Calculated properties

GB diffusion of Ar in the Σ5 (310)[001] symmetric tilt GB of fcc Rh
functional: RPBE
remark: the same calculation in r2SCAN missed its lab check
E(substitutional Ar) − E(most stable Ar state there): 0.15 eV
energy of the Ar_Rh–V_Rh pair relative to the most stable Ar state there: 0.00 eV
relative stability of the Ar interstitial/interstitialcy (energy above the lowest-energy Ar state there): 0.95 eV

a-InGaZnO (In:Ga:Zn = 5:1:6), In atom (bonded to 5 O; 2.63 Å from the defect) at an O vacancy with one H 2.1 Å away (charge -1; as H on metal; the missing O was bonded to 2 In and 2 Zn; the metals nearest to the vacant site are In at 1.4 Å, Zn at 2.2 Å, Zn at 2.6 Å, Zn at 2.7 Å and In at 2.7 Å)
functional: DFT-r2SCAN
remark: such values missed their lab check, which had only other elements; a learned potential made the glass; the structure isn't a minimum in HSE06; it may ionize in a larger cell; metals trap two of the electrons, and in HSE06 such forms are almost never as stable as charge +1
¹¹⁵In quadrupolar coupling constant C_Q: -224 MHz
η (EFG): 0.78

AlN, S substitutional on N neighboring a Ga substitutional on Al (S_{N}–Ga_{Al}), charge 0, spin 1/2, about Cs symmetry, nucleus: Al with 4 N at 1.89 to 1.92 Å, 2.64 Å from the atom with the most spin, mean of 2 alike
functional: DFT-HSE06
remark: the isotropic part lacks core polarization
smallest-magnitude principal value of the ²⁷Al hyperfine tensor: 8.92 MHz
principal ²⁷Al hyperfine coupling of second-largest magnitude: -9.45 MHz
²⁷Al principal hyperfine constant A_ii (largest in magnitude): -9.50 MHz

(01-12)-oriented InF3 surface, ligand transfer F* + SiBr4 → Br* + SiFBr3, which hands Br to a top In atom (originally bonded to 6 F), 1.17 nm² cell
functional: transition-state theory on RPBE//r2SCAN+rVV10
remark: r2SCAN+rVV10 missed its lab check on barriers
log10 of the reaction rate per free site (s⁻¹) from the gas at 1 Torr and 150 °C: -11.4
log10 of the reaction rate per free site (s⁻¹) from the gas at 1 Torr and 250 °C: -9.1
log10 of the reaction rate per free site (s⁻¹) from the gas at 1 Torr and 350 °C: -7.5

Si3H8* + Cl* → SiH3SiH2SiH2* + HCl* on Si/Ti-terminated C54-type TiSi2(131) (a < b < c setting)
functional: harmonic transition-state theory on r2SCAN+rVV10//rev-vdW-DF2
remark: the same calculation in rev-vdW-DF2 missed its lab check on barriers; close to its periodic image, so may depend on the cell's size; a reactant or product has no intact minimum
log10 k_fwd (s⁻¹ per site, unit coverages) at 200 °C: -10.6
log10 k_fwd (s⁻¹ per site, unit coverages) at 300 °C: -6.5
log10 k_fwd (s⁻¹ per site, unit coverages) at 400 °C: -3.6

GaN, Si substitutional on Ga neighboring a Cd substitutional on Ga (Si_{Ga}–Cd_{Ga}), charge +1, spin 1/2, about C1 symmetry, nucleus: N with 3 Ga at 1.95 Å and 1 Cd at 2.27 Å, with the most spin
functional: DFT-HSE06
¹⁴N HFC principal value A_ii (lowest in magnitude): -6.50 MHz
¹⁴N HFC principal value A_ii (second largest in magnitude): -6.54 MHz
principal ¹⁴N hyperfine coupling constant of largest magnitude: 77.1 MHz
core contribution to A_iso(¹⁴N): -28.6 MHz

HF-assisted H2O2 oxidation of the Si-Si bond of the Si model cluster SiH(SiH3)F-SiH3 in aqueous solution, 3 further explicit waters, etchant at 1 mol/L, its parts already together, multistep oxidation
functional: LC-ωPBE-D3(BJ)/SMD//B3LYP-D4
remark: this method missed its lab check
G_rel of the intermediate (adduct, 25 °C, separated reactants as reference): 40.5 kJ mol⁻¹
relative Gibbs energy of transition state 2 (separated reactants = 0), formation of 2 Si–O bonds, cleavage of Si–Si and O–O, 25 °C: 97.8 kJ mol⁻¹
relative free energy of the product complex (PC) at 25 °C, with the sum of the isolated reactants set to zero: -502.4 kJ mol⁻¹

InN, Zr substitutional on In (Zr_{In}), charge +1, no free-carrier scattering, 1e20 defects/cm³
functional: HSE06 (partly with r2SCAN force constants) + T-matrix and Boltzmann transport
remark: the same calculation in r2SCAN missed its lab check on dopants that give free carriers; the defect's scattering is probably a little low
average phonon-defect relaxation rate 1/τ at 0.5 THz, force-constant change only: 0.0043 ns⁻¹
average phonon-defect relaxation rate 1/τ at 1 THz, force-constant change only: 0.065 ns⁻¹
average phonon-defect relaxation rate 1/τ at 1.5 THz, force-constant change only: 0.31 ns⁻¹
average phonon-defect relaxation rate 1/τ at 2 THz, force-constant change only: 0.91 ns⁻¹
average phonon-defect relaxation rate 1/τ at 3 THz, force-constant change only: 6.0 ns⁻¹
average phonon-defect relaxation rate 1/τ at 4 THz, force-constant change only: 17 ns⁻¹

reaction Pt(CH3C5H4)(CH3)3 + SiCl4 → PtCl(CH3C5H4)(CH3)2 + SiCl3CH3 in the gas phase
functional: transition-state theory with Eckart tunneling on PW6B95-D3(BJ)//ωB97X-D3(BJ)
remark: not checked against measurements; part of the path wasn't followed, so the barrier may be higher
base-10 logarithm of the limiting high-pressure rate constant k_∞ in cm³ molecule⁻¹ s⁻¹ at 100 °C: -38.4
base-10 logarithm of the limiting high-pressure rate constant k_∞ in cm³ molecule⁻¹ s⁻¹ at 200 °C: -33.6
base-10 logarithm of the limiting high-pressure rate constant k_∞ in cm³ molecule⁻¹ s⁻¹ at 300 °C: -30.4
base-10 logarithm of the limiting high-pressure rate constant k_∞ in cm³ molecule⁻¹ s⁻¹ at 400 °C: -28.1

bare α-Al2O3 (0001) substrate, surface Al atom (bonded to 5 O; 1.7 Å below the adsorbate-free surface's top heavy atom) beside the adsorbed product of the step WF5* → WF4* + F* (earlier: WF6 dissociates at its bond to F), coverage 0.73 per nm²
functional: r2SCAN ΔSCF on r2SCAN+rVV10 geometries
remark: its lab check passed, but had no case like this; its calibration, in a metal, may not carry over; the product may have lower forms
Al 2p3/2 BE (vs. E_vac of the adsorbate-free surface, one-point calibration to experiment): 79.55 eV

a-InGaZnO (In:Ga:Zn = 10:1:1), O atom (bonded to 3 In; to 4 In without the defect; 3.84 Å from the defect) at an O vacancy (charge +2; the missing O was bonded to 2 In and 1 Ga; nearest metals Ga at 1.3 Å, In at 2.4 Å, In at 2.5 Å, Zn at 2.9 Å and In at 3.3 Å)
functional: LAK on r2SCAN geometries
remark: such values missed their lab check; a learned potential made the glass; includes a lasting rearrangement of the glass
NQCC C_Q for ¹⁷O: 3.00 MHz

c-BN:Mg (F-43m) with Mg_B on 6.25% of B sites, 5.3×10²¹ cm⁻³, periodic array of neutral dopants, at the undoped r2SCAN lattice, no spin-orbit coupling
functional: DFT-r2SCAN
remark: not checked against measurements
E_F depth below E_V (undoped host in the RBA, same hole density p): 0.505 eV
rigid-band density of states at the Fermi level of the undoped host at the same hole concentration: 1.6e+22 per eV per cm³

transition state for the gas-phase protolysis reaction WCl5I + HI → WCl4I2 + HCl, singlet path
functional: ωB97X-D3(BJ)
r(H–Cl) for the bond being formed: 1.74 angstrom
BO_Mayer(H–Cl) of the forming bond: 0.26

oxidation of the Ge–Si bond in GeH3-SiH3 (a cluster model of SiGe) by aqueous H2O2 in the presence of F⁻, 3 further explicit waters, etchant at 1 mol/L, its parts already together, multistep oxidation
functional: r2SCAN-D4/SMD//B3LYP-D4
remark: this method missed its lab check
ΔG of the reactant complex vs. separated reactants (25 °C): 25.0 kJ mol⁻¹
first transition-state free energy referenced to the reactants at infinite separation (silicon–fluorine bond formation, 25 °C): 49.3 kJ mol⁻¹
free energy ΔG of the first reaction intermediate (scissile bond intact) relative to the separate reactants at 25 °C: 41.6 kJ mol⁻¹
relative Gibbs free energy of intermediate 2 at 25 °C (bond broken and not replaced, separated reactants = 0): 57.8 kJ mol⁻¹
Gibbs free energy of INT3 relative to the free reactants at 25 °C (bond broken, nothing put in its place): 50.8 kJ mol⁻¹
Gibbs energy of the fourth transition state relative to the separated reactants (Ge-O forms and O-O breaks, 25 °C): 63.2 kJ/mol

In2O3 in the amorphous phase, O atom (bonded to 3 In at 2.06 to 2.13 Å), defect-free, quenched sample 6
functional: r2SCAN with semicore states
remark: such values missed their lab check; a learned potential made the glass
NQCC C_Q for ¹⁷O: 3.28 MHz

atomic H on mixed-terminated (Al/Ni) NiAl(110) pre-dosed with 12.8 H per nm², 0.94 nm² cell
functional: r2SCAN+rVV10//rev-vdW-DF2
remark: the same calculation in rev-vdW-DF2 missed its lab check on clean surfaces
formation energy relative to H2(g): -0.11 eV
change in adsorption energy relative to the clean surface (positive = weaker binding): 0.34 eV

reaction Hf(NH3)CpCl2* → Hf(HCl)(NH2)CpCl* on Hf/N-terminated HfN(100)
functional: RPBE//rev-vdW-DF2
remark: this method puts whole depositions too far uphill
Δ_rE for separately adsorbed species: 1.52 eV

zircon-type HfSiO4, Co substitutional on Hf (Co_{Hf}), charge -1, spin 2, about C2v symmetry, nucleus: O with 1 Si at 1.62 Å, 1 Hf at 2.10 Å and 1 Co at 2.12 Å, 2.12 Å from the atom with the most spin, mean of 2 alike
functional: PBEsol on HSE06 geometries
a_iso(¹⁷O): -12.3 MHz
axial component of the ¹⁷O hyperfine tensor, (A∥ − A_iso)/2: -5.98 MHz
¹⁷O C_Q: 3.35 MHz
local spin population from Voronoi analysis: 0.139 electrons

a-InGaZnO (In:Ga:Zn = 2:1:1), O atom (bonded to 2 In and 1 Ga; 2.23 Å from the defect) at an O vacancy (charge +2; the missing O was bonded to 3 In and 1 Ga; nearest metals In at 2.2 Å, In at 2.3 Å, Ga at 2.4 Å, In at 2.5 Å and In at 3.3 Å)
functional: HSE06 on r2SCAN geometries
remark: such values missed their lab check; a learned potential made the glass
NQCC C_Q for ¹⁷O: 5.80 MHz

Ru (P63/mmc), cleavage through a sheet of Mn on Ru sites in the (0001) plane, 3.95 Mn per nm² or 1 per 4 primitive cells of the plane, neutral cell, cut between atomic planes 2.13 Å apart
functional: DFT-r2SCAN
remark: this method missed its lab check; r2SCAN probably overstates the clean faces' magnetism
relaxed ΔW_sep per Mn atom (bulk-to-surface E_seg, negative if embrittling): -0.56 eV
relative change in relaxed cleavage energy compared with the pristine crystal: -6.2 %

a-In-Ga-O (cation ratio In:Ga = 3:1), In atom (bonded to 6 O; 2.73 Å from the defect) at an O vacancy holding two H (charge +2; as one H on metal and a hydroxyl; the missing O was bonded to 3 In and 1 Ga; nearest metals In at 2.1 Å, Ga at 2.2 Å, In at 2.2 Å, In at 2.5 Å and In at 3.4 Å)
functional: LAK on r2SCAN geometries
remark: such values missed their lab check, which had only other elements; a learned potential made the glass; the sign means little, as η is near 1
¹¹⁵In quadrupolar coupling constant C_Q: 190 MHz

reaction Ir(acac)(CO)2* → Ir(acac)(CO)* + CO* on Ir(211) precovered with 7.7 CO per nm², 1.82 nm² cell, acac: acetylacetonate
functional: optB88-vdW//rev-vdW-DF2
remark: the same calculation in rev-vdW-DF2 missed its lab check on clean surfaces' barriers; an adsorbed state may be short-lived; it may split as it lands
E_TS − E_IS, with the adsorbed reactant as initial state: 0.04 eV

trigonal Ni2Al3 (P-3m1), Na diffusing by the vacancy mechanism, on Ni's site, paired with a vacancy of Ni, rich limits set by the pure elements or spontaneous vacancies, ignoring other compounds
functional: RPBE on r2SCAN geometries
remark: the same calculation in r2SCAN missed its lab check; an upper bound; diffusion in real samples may be far faster
activation energy for diffusion including vacancy formation in the nickel-rich limit: 3.02 eV
activation energy for diffusion including vacancy formation in the aluminum-rich limit: 1.53 eV

bare Ta(110) facet, reaction Cl* + AlMe2* → AlMe2Cl (ligand's removal by a reducing agent's fragment; following AlMe2Cl → AlMe2* + Cl*; the grafted Al is bonded to four Ta of the surface), 1.23 nm² cell
functional: RPBE//r2SCAN+rVV10
remark: not checked against measurements; the starting surface has a lower form
net reaction energy to the desorbed, separated products: 1.76 eV

1L MoS2 with 0.7 O_S substitutions per nm², recoil ejection of MoO from the surface, kick along the outward normal to the group MoO as a whole with ligands that it shared with its neighbours, which has 5 Mo-S and 2 O-Mo bonds to the surface and whose Mo lies 1.63 Å below the highest atom, 1.40 nm² cell at 0 K, one trajectory after a recoil of 19.47 eV
functional: r2SCAN molecular dynamics
outward normal displacement Δz of MoO at 9.29 fs: 0.520 angstrom
outward normal displacement Δz of MoO at 20.53 fs: 1.03 angstrom
outward normal displacement Δz of MoO at 34.41 fs: 1.51 angstrom
outward normal displacement Δz of MoO at 49.85 fs: 2.02 angstrom
outward normal displacement Δz of MoO at 65.53 fs: 2.53 angstrom
outward normal displacement Δz of MoO at 81.44 fs: 3.02 angstrom

cubic Sc2O3 (Ia-3), Ca on Sc's site, on the 8a site with 6 O neighbours at a mean 2.12 Å
functional: DFT-HSE06
nearest-neighbour Ca–O distance, charge state +2: 2.26 angstrom
displacement of Ca from the lattice site in charge state +2: 0.07 angstrom
nearest-neighbour Ca–O distance, charge state +1: 2.25 angstrom
displacement of Ca from the lattice site in charge state +1: 0.05 angstrom
nearest-neighbour Ca–O distance, charge state -1: 2.28 angstrom
displacement of Ca from the lattice site in charge state -1: 0.00 angstrom

SiH3SiH2/Si-terminated Mo3Si(110) with an F precoverage of 17.7 nm⁻², 1.35 nm² cell
functional: RPBE//rev-vdW-DF2
remark: the same calculation in rev-vdW-DF2 missed its lab check on clean surfaces; the surface itself rearranges; the layer rearranges into a higher form than its reference, and a lower one may exist; an adsorbed state may be short-lived
formation energy w.r.t. SiH4(g) + H2(g): 1.71 eV

cubic diamond (C), substitutional Sc impurity (Sc_{C}), charge 0, spin 1/2, about Cs symmetry, nucleus: C with 4 C at 1.49 to 1.58 Å and 1 Sc at 2.45 Å, 1.49 Å from the atom with the most spin, mean of 4 alike
functional: PBEsol on HSE06 geometries
¹³C Fermi contact term a: -8.24 MHz
dipolar part of the ¹³C hyperfine interaction, (A∥ − A_iso)/2: 1.56 MHz
local spin population from Voronoi analysis: 0.008 electrons

quartz (SiO2) (P3_221), S substitutional on O neighboring a Mg substitutional on Si (S_{O}–Mg_{Si}), charge -1, spin 1/2, about C1 symmetry, nucleus: Si with 3 O at 1.61 Å and 1 S at 2.08 Å, 2.08 Å from the atom with the most spin
functional: DFT-HSE06
local spin population from Voronoi analysis: 0.020 electrons
l = 0 projected spin population in the atom's PAW sphere: -0.003 electrons
p-orbital spin population in the atom's PAW sphere: -0.003 electrons
atomic d spin population ρ_d (PAW sphere): 0.004 electrons

a-Ga-Zn-O (cation ratio Ga:Zn = 1:2), O atom (bonded to 1 Ga and 2 Zn at 1.82 to 2.10 Å), defect-free, quenched sample 3
functional: LAK on r2SCAN geometries
remark: such values missed their lab check; a learned potential made the glass
NQCC C_Q for ¹⁷O: -4.58 MHz

C on Si's site near the interface of nitrided SiO2 on the polar faces of 4H-SiC, 1.1 Å into the 4H-SiC from interface 2, the C face, (000-1), of 4H-SiC against nitrided SiO2, at a site bonded to 2 C + 2 N
functional: DFT-r2SCAN
remark: one site in one model; includes a wider rearrangement of the stack; the same calculation in HSE06 missed its lab check
E_t − E_v (0/-1), 4H-SiC: 1.17 eV

initial complex of RhCl(CO)2 with Ga(CH3)3 on the gas-phase ligand-exchange pathway to Rh(CH3)(CO)2 + Ga(CH3)2Cl, singlet
functional: ωB97X-D3(BJ)
Rh–Cl separation for the bond that undergoes scission in the reaction: 2.31 angstrom
Rh–Cl Mayer BO (bond cleaved in the reaction): 0.82
Ga–C separation for the bond that undergoes scission in the reaction: 2.28 angstrom
Ga–C Mayer BO (bond cleaved in the reaction): 0.39
Rh-C bond distance (bond that forms during the reaction): 2.16 angstrom
MBO of the Rh–C bond that forms in the reaction: 0.68